Computed values

We ran r2SCAN+rVV10 on TlBr3 [C2/m] and found that its shortest Tl–Br bond length is 2.76 Å. We ran r2SCAN meta-GGA on Ni3Ti-type Pd3Hf and found that its Pd–Pd nearest-neighbor distance is 2.77 Å and its shortest Hf–Pd bond length is 2.81 Å. When monoclinic WYN3 [C2/c, no. 15] is calculated with r2SCAN meta-GGA, the shortest W–N bond length is 1.78 Å and the shortest Y–N bond length is 2.28 Å. We ran r2SCAN meta-GGA on rhombohedral BaC2O2N2 [R-3c, no. 167] and found that its shortest C–O bond length is 1.29 Å, its shortest C–N bond length is 1.35 Å and its shortest Ba–O bond length is 2.68 Å. We ran r2SCAN meta-GGA on cubic Bi12GeO20 [I23, no. 197] and found that its shortest Ge–O bond length is 1.77 Å and its shortest Bi–O bond length is 2.08 Å. We ran r2SCAN+rVV10 on BaSrIrGa [R3m] and found that its shortest Ir–Ga bond length is 2.50 Å, its shortest Sr–Ga bond length is 3.22 Å and its shortest Ba–Ir bond length is 3.32 Å. We ran r2SCAN meta-GGA on Ag5Pb2O6 [P-31m] and found that its shortest Ag–O bond length is 2.12 Å and its shortest Pb–O bond length is 2.24 Å. When orthorhombic MgSiN2 [Pna2_1, no. 33] is calculated with r2SCAN meta-GGA, the shortest Si–N bond length is 1.73 Å and the shortest Mg–N bond length is 2.07 Å. When scheelite-type ScVO4 [I41/a] is calculated with r2SCAN meta-GGA, the shortest V–O bond length is 1.73 Å and the shortest Sc–O bond length is 2.19 Å. We ran r2SCAN meta-GGA on Ba2CaWN4 [Fddd] and found that its shortest W–N bond length is 1.87 Å, its shortest Ca–N bond length is 2.42 Å and its shortest Ba–N bond length is 2.67 Å. When L-SbOF [Pnma, no. 62] is calculated with r2SCAN+rVV10, the shortest Sb–F bond length is 1.97 Å and the shortest Sb–O bond length is 2.01 Å. When Ca2NiO4 [I4/mmm] is calculated with r2SCAN meta-GGA, the shortest Ni–O bond length is 1.84 Å and the shortest Ca–O bond length is 2.28 Å. When orthorhombic V2O2BrCl [Pmm2, no. 25] is calculated with r2SCAN+U+rVV10, the shortest V–O bond length is 1.96 Å, the shortest V–Cl bond length is 2.39 Å and the shortest V–Br bond length is 2.51 Å. When Ba2HfO4 [I4/mmm] is calculated with r2SCAN meta-GGA, the shortest Hf–O bond length is 2.08 Å and the shortest Ba–O bond length is 2.65 Å. When triclinic Ru2Bi4O11 [P-1, no. 2] is calculated with r2SCAN meta-GGA, the shortest Ru–O bond length is 1.86 Å and the shortest Bi–O bond length is 2.10 Å. We ran r2SCAN meta-GGA on BaSi4O9 [P321] and found that its shortest Si–O bond length is 1.61 Å and its shortest Ba–O bond length is 2.74 Å. When PuOI [P4/nmm] is calculated with r2SCAN+rVV10, the shortest Pu–O bond length is 2.33 Å and the shortest Pu–I bond length is 3.39 Å. When orthorhombic CrF5 [Pbcm, no. 57] is calculated with r2SCAN+U+rVV10, the shortest Cr–F bond length is 1.69 Å. We ran r2SCAN+rVV10 on RhI2Cl [C2/m] and found that its shortest Rh–Cl bond length is 2.41 Å and its shortest Rh–I bond length is 2.63 Å. When rhombohedral MoO2 [R3m, no. 160] is calculated with r2SCAN+U+rVV10, the shortest Mo–O bond length is 2.02 Å. We ran r2SCAN meta-GGA on orthorhombic Sc2SiS [Cmcm, no. 63] and found that its Si–Si nearest-neighbor distance is 2.50 Å and its shortest Sc–S bond length is 2.55 Å. When hexagonal Ni6Si2B [P-62m, no. 189] is calculated with r2SCAN meta-GGA, the shortest Ni–B bond length is 2.05 Å and the shortest Ni–Si bond length is 2.34 Å. When Ta2Mo2C3 [C2/m] is calculated with r2SCAN meta-GGA, the shortest Mo–C bond length is 2.11 Å and the shortest Ta–C bond length is 2.15 Å. When rhombohedral AlIrCaSr [R3m, no. 160] is calculated with r2SCAN+rVV10, the shortest Ir–Al bond length is 2.44 Å, the shortest Ca–Al bond length is 3.11 Å and the shortest Sr–Ir bond length is 3.27 Å. When Pb2MgI6 [C2/m] is calculated with r2SCAN+rVV10, the shortest Mg–I bond length is 2.93 Å and the shortest Pb–I bond length is 3.19 Å. We ran r2SCAN meta-GGA on monoclinic V5Se4 [C2/m, no. 12] and found that its shortest V–Se bond length is 2.57 Å and its V–V nearest-neighbor distance is 2.57 Å. We ran r2SCAN+rVV10 on orthorhombic AuLa4O4I3 [Amm2, no. 38] and found that its shortest La–O bond length is 2.37 Å, its shortest La–Au bond length is 3.34 Å and its shortest La–I bond length is 3.44 Å. We ran r2SCAN+U on orthorhombic IrNiO4 [Cmmm, no. 65] and found that its shortest Ir–O bond length is 1.84 Å and its shortest Ni–O bond length is 2.00 Å. We ran r2SCAN+rVV10 on SrGe2P2 [R-3m] and found that its shortest Ge–P bond length is 2.52 Å and its shortest Sr–P bond length is 3.03 Å. When cubic Zn4Se3S [P-43m, no. 215] is calculated with r2SCAN meta-GGA, the shortest Zn–S bond length is 2.36 Å and the shortest Zn–Se bond length is 2.45 Å. We ran r2SCAN meta-GGA on rhombohedral Sr3B2O6 [R-3c, no. 167] and found that its shortest B–O bond length is 1.39 Å and its shortest Sr–O bond length is 2.50 Å. We ran r2SCAN meta-GGA on tetragonal TaGaSr2O6 [I4/m, no. 87] and found that its shortest Ga–O bond length is 1.98 Å, its shortest Ta–O bond length is 1.98 Å and its shortest Sr–O bond length is 2.64 Å.